At the revPBE+D3 level, CaCdS2O8 (0 1 0) in #38 (d_slab = 6.9 Å) shows an electron affinity χ of 3.19 eV.

According to HSE06@PBE, cubic LaOF (1 1 0) in #216 (d_slab = 6.1 Å) has an electron affinity χ of 0.83 eV.

At the r²SCAN level, MgCdHgTe3 (0 1 0) in #44 (d_slab = 9.2 Å) shows an electron affinity χ of 3.90 eV.

At the PBE level, the (100) surface of Pb4SnSe5 in I4/mmm (8.8 Å film) shows an electron affinity χ of 3.64 eV.

At the LDA level, the (110) surface of chalcopyrite CuInS2 in I-42d (3.9 Å film) shows an electron affinity χ of 4.06 eV. Measurements on CuInS2 (chalcopyrite, I-42d) find an electron affinity of 4.04 eV.

According to PBEsol, InAlAsSb (11-20) in #156 (d_slab = 4.3 Å) has an electron affinity χ of 3.77 eV.

At the LDA level, a 2D form of W2MoS5Se in #8 (layer number N = 1) (remark: doubtful) shows an electron affinity χ of 4.31 eV.

According to r2SCAN+D4, neutral Vac_S (next to 3 In) in a sheet of InGaS2 (36-atom host supercell) (remark: doubtful) has an electron affinity χ of 4.59 eV.

At the PBEsol level, Ru_Mo in a sheet of WMoO4 (1 out of 6) shows an electron affinity χ of 5.88 eV.

At the optB88-vdW level, a film, in (11-20) orientation, of BAlN2 (thickness ≈ 9 Å, indices referred to the ordered cell, Sb substituted for the outermost Al) shows an electron affinity χ of 1.94 eV.

At the PBE+D3(BJ) level, the (100) surface of matlockite-type BaFI in P4/nmm (6.9 Å film) shows an electron affinity χ of 1.59 eV.

At the LDA level, the (11-20) surface of wurtzite InN in P63mc (7.0 Å film) shows an electron affinity χ of 5.11 eV. Experiment gives InN (P63mc) an electron affinity of 5.8 eV (approximate).